F_Co in CoSi(100) (Co/Si-terminated, site depth 3.0 Å), F moves off-site on relaxation by rev-vdW-DF2 (remark: this method missed its lab check on pure metals; the clean slab may be magnetic) → substitution energy with F referenced to HF(g) − ½ H$_{2}$(g) and Co to ferromagnetic bulk Co 3.13 eV
amorphous InGaZnO4 (cooled at 270 K/ps), O atom (bonded to 3 In; 2.92 Å from the defect) at an O vacancy (charge +2; the missing O was bonded to 3 In; nearest metals In at 2.3 Å, In at 2.5 Å, In at 2.7 Å, In at 3.2 Å and Ga at 3.5 Å) by LAK on r²SCAN geometries (remark: such values missed their lab check; a learned potential made the glass) → C_Q (e²qQ/h) of ¹⁷O 4.51 MHz
reaction Cu(acac)2* → Cu(CH3C(O)CHC(CH2)O)(acac)* + H* on Al-terminated θ-CuAl2(001) precovered with 5.5 C2H5 per nm², 1.83 nm² cell, acac: acetylacetonate by harmonic transition-state theory on r²SCAN+rVV10//rev-vdW-DF2 (remark: the same calculation in rev-vdW-DF2 missed its lab check on clean surfaces' barriers; the surface itself rearranges; the layer rearranges into a higher form than its reference, and a lower one may exist; may be too fast, as any rise to the separated fragments isn't counted) → common logarithm of the reaction probability per surface collision from the gas phase at 300 °C, layer blocking not included -11.4
a single Au adatom on bare β-Mo2N(001) by transition-state theory on r²SCAN+rVV10 with rev-vdW-DF2's prefactor (remark: this method missed its lab check on barriers; the slab's magnetism may be an artefact) → rate constant k$_{hop}$(25 °C) per path, second easiest direction 0.00011 s⁻¹, rate constant k$_{hop}$(100 °C) per path, second easiest direction 0.22 s⁻¹, rate constant k$_{hop}$(250 °C) per path, second easiest direction 1300 s⁻¹, rate constant k$_{hop}$(400 °C) per path, second easiest direction 160000 s⁻¹
free-standing wz-AlN(11-20) (bulk space group P6_3mc, thickness of 16 cation layers), clean surface by r²SCAN+rVV10 (remark: not checked against measurements; the k-mesh can miss a band edge) → average bulk-based EA of the two surfaces 1.31 eV
(0001) surface of β-Si$_{3}$N$_{4}$ with NH$_{2}$ and NH coverages of 6.0 and 6.0 nm⁻², C atom (in C3H12HfN3; bonded to 3 H and C) of the adsorbed product of the step N-Hf(NH2)(NEtMe)2* + NH3 → N-Hf(NH2)2(NEtMe)* + HNEtMe (earlier: Hf(NEtMe)4 binds at N-H and loses NEtMe as HNEtMe, then NH3 replaces the grafted group's NEtMe with NH2, releasing HNEtMe), adsorption density 0.67 nm⁻² by PBEsol ΔSCF on r²SCAN+rVV10 geometries (remark: not checked against measurements; the product may have lower forms) → C 1s core-level shift vs. C bound to 3 H and another C in gas-phase TEMAH -1.61 eV
gas-phase reaction CoCp(CO)(NH3) → CoCp(CO) + NH3 by r²SCAN-D4//PBE0-D3(BJ) (remark: this method missed its lab check; a ground state's spin is unsure) → bond strength as the dissociation enthalpy at T = 298 K 50.5 kJ/mol
bare W(110), reaction C4H9* → C4H8 + H* at a full inhibitor layer of butanethiol (bound by BuSH → C4H9* + S* + ½ H2; 2.7 per nm²), 1.48 nm² cell by transition-state theory on optB88-vdW//r²SCAN+rVV10 (remark: r2SCAN+rVV10 missed its lab check on layers' densities and losses; the loss may only thin the layer) → base-10 logarithm of the per-site net rate in s⁻¹ at 150 °C, assuming no competing reactions 6.2, base-10 logarithm of the per-site net rate in s⁻¹ at 250 °C, assuming no competing reactions 8.5, base-10 logarithm of the per-site net rate in s⁻¹ at 350 °C, assuming no competing reactions 10.0, base-10 logarithm of the per-site net rate in s⁻¹ at 450 °C, assuming no competing reactions 11.0
C$_{2}$H$_{4}$* on Si-terminated C54-TiSi$_{2}$(111) by detailed balance with unit sticking on rev-vdW-DF2 (remark: this method missed its lab check on binding energies) → log₁₀ of the desorption rate coefficient in s⁻¹ at 200 °C 8.5, log₁₀ of the desorption rate coefficient in s⁻¹ at 300 °C 9.9, log₁₀ of the desorption rate coefficient in s⁻¹ at 400 °C 10.9
second transition state in the aqueous cleavage of the Si-Si bond of Si(OH)-Si across the dimer of a nine-atom cage cut from Si(100) and capped with H (a cluster model of silicon) by HF2⁻, 3 further explicit waters, etchant at 1 mol/L, associative path; at this point: Si-Si breaks by ωB97M-V/SMD//B3LYP-D4 → Wiberg bond order between the central Si and the leaving Si 0.26, IAO charge on the central Si atom 1.03 e, IAO atomic charge on the departing Si atom -0.38 e
dissociation of adsorbed CHCHO into adsorbed C$_{2}$H$_{2}$ and O on Co(0001) by harmonic transition-state theory on optB88-vdW//rev-vdW-DF2 (remark: the same calculation in rev-vdW-DF2 missed its lab check on barriers) → log10 of the forward rate constant in s⁻¹ at 200 °C 5.7, log10 of the forward rate constant in s⁻¹ at 300 °C 7.0, log10 of the forward rate constant in s⁻¹ at 400 °C 8.0, lg(k$_{rev}$/s⁻¹) at 300 °C, site-normalised, unit coverages -1.8
dissociation of adsorbed CH$_{2}$C(C)C into adsorbed CHC(C)C and H on Ru(10-15) by rev-vdW-DF2 (remark: this method missed its lab check) → E$_{a}$ from the adsorbed reactant 1.08 eV
gas-phase dissociative ionization e⁻ + La(OMe)2 → La(OMe)⁺ + OCH3 + 2 e⁻ by B2GP-PLYP-D3(BJ)//ωB97X-D3(BJ) (remark: not checked against measurements) → thermochemical threshold at 0 K 10.03 eV
monoclinic ZrO2 in P21/c, interstitial Fe by r²SCAN with HSE06 band edges (remark: a lower state may be missing; such peaks were too low in GaN) → peak emission energy E$_{em}$ for electron capture at charge +3 (if radiative) 2.21 eV
CH$_{2}$⁻ formation from CH$_{2}$SiH$_{3}$ by gas-phase DEA with loss of neutral SiH$_{3}$, parent molecule: silylmethyl radical by ωB97M-V//ωB97X-D3(BJ) (remark: not checked against measurements) → thermochemical threshold at 0 K 3.56 eV
α-quartz SiO2 in P3221, C on O's site next to interstitial H, charge +1, C1 symmetry, local vibrational mode: the only one, mainly a stretch of C-H by HSE06 at r²SCAN's lattice → harmonic vibrational frequency 3137 cm⁻¹